First-principles data

Task: estimate the r2SCAN+rVV10 with HSE06 band edges result for tetragonal Sr3SiO5(101)/rhombohedral BaGeF6(11-20).
Answer: valence band offset ΔEv (positive if lower in the substrate) 4.32 eV and conduction band offset ΔEc (positive if lower in the substrate) 1.37 eV

Q: What does r2SCAN+rVV10 give for a hexagonal V2AlC(0001)/orthorhombic GeSe(100) stack (remark: this method failed a lab check: work of separation)?
A: The W_sep is 2.90 J/m2.

Q: What does DFT-r2SCAN give for a Lu3Ti electrode on amorphous ZrO2 (remark: a learned potential made the glass; this method failed a lab check: effective work function on HfO₂)?
A: The effective work function is 3.59 eV.

Task: estimate the DFT-r2SCAN result for the ErSi/AlGaSb2(110) contact.
Answer: interfacial energy 0.293 J/m2

Q: What does r2SCAN+rVV10 give for a cubic GeTe(111)/tetragonal YVO4(100) stack?
A: The W_sep is 0.305 J/m2, the shortest interatomic distance across the interface is 2.05 angstrom and the potential step due to the interface dipole is -0.0843 eV.

Q: What does r2SCAN+rVV10 give for a cubic HoHg(110)/rhombohedral GaF3(01-12) stack (remark: this method failed a lab check: work of separation)?
A: The W_sep is 2.36 J/m2.

Q: What does r2SCAN+rVV10 give for I4/mcm CuAl2(110) on Fm-3m Cu(100)?
A: The W_sep is 3.09 J/m2, the shortest interatomic distance across the interface is 2.38 angstrom and the Φ(film) − Φ(substrate) is -0.0527 eV.

Task: estimate the r2SCAN+rVV10 result for a rhombohedral YOF(0001)/rhombohedral SnSb2Te4(0001) stack.
Answer: W_sep 0.235 J/m2, shortest interatomic distance across the interface 3.18 angstrom and potential step due to the interface dipole 0.0157 eV

Task: estimate the r2SCAN+rVV10 with HSE06 band edges result for cubic Bi4Si3O12(110)/cubic In2O3(110).
Answer: valence band offset ΔEv (positive if lower in the substrate) 0.777 eV and conduction band offset ΔEc (positive if lower in the substrate) 3.01 eV

Task: estimate the r2SCAN+rVV10 with HSE06 band edges result for hexagonal WSe2(0001)/tetragonal SrS2(112).
Answer: valence band offset ΔEv (positive if lower in the substrate) -0.541 eV and conduction band offset ΔEc (positive if lower in the substrate) -1.50 eV

Q: What does DFT-r2SCAN give for a SrTi electrode on amorphous ZrO2 (remark: a learned potential made the glass)?
A: The vacuum work function of the electrode cleaved from the insulator is 2.84 eV and the work of separation W_sep without relaxation is 3.38 J/m2.

Task: estimate the r2SCAN+rVV10 with HSE06 band edges result for monoclinic Nb2O5(001)/hexagonal BeO(11-20).
Answer: valence band offset ΔEv (positive if lower in the substrate) 0.228 eV and conduction band offset ΔEc (positive if lower in the substrate) -5.26 eV